DFT results

With DFT (r2SCAN), we obtain for Al1 Br4 Cu1 (space group P-42c) a powder d of 0.18 pm/V, a largest d with pump and harmonic polarised alike of 0.25 pm/V and a Miller ratio of 0.011 pm/V.

Calculations on 2H-SiC with DFT (r2SCAN) yield a powder d of 5.03 pm/V, a largest d with pump and harmonic polarised alike of 5.58 pm/V and a Miller ratio of 0.028 pm/V.

With DFT (r2SCAN), we obtain for Al1 In1 S3 (space group Cmc21) a powder d of 4.57 pm/V and a largest d with pump and harmonic polarised alike of 6.20 pm/V.